Simulation summary

We ran OFR2 on RuNi<sub>4</sub> in I4/m, No. 87 and found that its density of states N(E) averaged over approximately E<sub>F</sub> ± 0.4 eV is 1.578 states/eV per atom. When As substituting for Bi in Pt9In2Bi in P4/mmm (1 in 4) is calculated with r²SCAN+SOC, the density of states N(E) averaged over approximately E<sub>F</sub> ± 0.4 eV is 0.461 states/eV per atom.